Computed values

- amorphous InGaZnO4 of low density (4.75 g/cm³), O atom (bonded to 1 In, 1 Ga and 1 Zn; 3.95 Å from the defect) at an O vacancy (charge +2; the missing O was bonded to 3 In; nearest metals In at 2.4 Å, In at 2.6 Å, In at 2.9 Å, Zn at 3.1 Å and In at 4.0 Å): HSE06 on r2SCAN geometries (remark: such values missed their lab check; a learned potential made the glass) nuclear quadrupole coupling constant C_Q of ¹⁷O 6.08 MHz